According to r2SCAN+D3(BJ)-ATM, GaSn2CuO4 [C2/m] has a directionally averaged hole effective mass (harmonic mean) of 1.013 m_0. According to rVV10, a sheet of ZrPt2Se5Te [Cm] (1 layer) has a directionally averaged hole effective mass (harmonic mean) of 0.478 m_0. According to r2SCAN+D3(BJ), ordered Al1.5Ga0.5Te5 [P1] (remark: doubtful) has a directionally averaged hole effective mass (harmonic mean) of 0.337 m_0. At the PBEsol level, Cd2ZnTe3 [Cmc21] shows a directionally averaged hole effective mass (harmonic mean) of 0.188 m_0. At the PBEsol level, PtI3 [C2/c] (remark: doubtful: the gap is so narrow that the bands may be inverted) shows a directionally averaged hole effective mass (harmonic mean) of 1.102 m_0. At the r2SCAN+D3(BJ)-ATM level, Au2RbCsO2 [Immm] (remark: doubtful) shows a directionally averaged hole effective mass (harmonic mean) of 5.167 m_0. At the rev-vdW-DF2 level, a 2D sheet of MoWS3Te [Pm] (1 layer) (remark: doubtful) shows a directionally averaged hole effective mass (harmonic mean) of 0.637 m_0. According to PBEsol, ordered Al0.25Ga0.75O [C2] (remark: doubtful) has a directionally averaged hole effective mass (harmonic mean) of 0.731 m_0. At the vdW-DF3-opt2 level, AlPSe3 [R3] shows a directionally averaged hole effective mass (harmonic mean) of 0.538 m_0. At the GLLB-SC level, Pb2CN2Br2 [C2/m] shows a directionally averaged hole effective mass (harmonic mean) of 0.744 m_0. According to r2SCAN, Fe2Cs2I5Br [Cm] has a directionally averaged hole effective mass (harmonic mean) of 1.824 m_0, a G_Hill of 4.13 GPa, a VRH Young's modulus of 10.69 GPa, a Γ-point frequency of the computational cell's topmost phonon branch of 274.4 1/cm, a maximum site-projected spin moment of 3.494 μB and a Voigt-Reuss-Hill Poisson ratio ν_VRH of 0.293. According to HSE06, Al2CuAgTe4 [I-42m] has a directionally averaged hole effective mass (harmonic mean) of 0.297 m_0.